Simulation summary

clean NiAl(110), reaction MoO2Cl2 → MoO2Cl* + Cl*, A = 0.92 nm² per cell by r2SCAN+rVV10 → Bader net atomic charge of the reacting Ni at the saddle point -2.00 e, Bader net atomic charge of the reacting Al at the saddle point 1.93 e, Bader net atomic charge of the reacting Mo at the saddle point 1.88 e, Bader net atomic charge of the reacting Cl at the saddle point -0.78 e